- Ga-Zn-O in the amorphous phase (Ga:Zn at. ratio 5:1), Ga atom (bonded to 4 O; 2.88 Å from the defect) at an O vacancy holding one H (charge +1; as H on metal; the missing O was bonded to 2 Ga and 1 Zn; nearest metals Ga at 2.0 Å, Ga at 2.0 Å, Zn at 2.6 Å, Ga at 3.1 Å and Ga at 3.3 Å): r²SCAN (remark: not checked against measurements; a learned potential made the glass; without the cell's charged background, about 0.2 eV higher per unit of positive charge; with the core hole its sign may differ) initial-state gallium 1s core-electron binding energy minus its mean value in the film without defects 0.17 eV, initial-state Ga 1s core-level shift (CLS) from the same atom's binding energy in the pristine structure 0.10 eV
- a-Ga$_2$O$_3$, Ga atom (bonded to 4 O and 1 H; to 4 O without the defect; 2.01 Å from the defect) at an O vacancy holding one H (charge -1; as H on metal; the missing O was bonded to 3 Ga; nearest metals Ga at 1.5 Å, Ga at 1.7 Å, Ga at 2.0 Å, Ga at 3.1 Å and Ga at 3.3 Å): r²SCAN (remark: not checked against measurements; a learned potential made the glass; metals trap two of the electrons; without the cell's charged background, about 0.2 eV higher per unit of positive charge; with the core hole its sign may differ) initial-state gallium 1s core-electron binding energy minus its mean value in the film without defects -0.14 eV, initial-state Ga 1s core-level shift (CLS) from the same atom's binding energy in the pristine structure -0.09 eV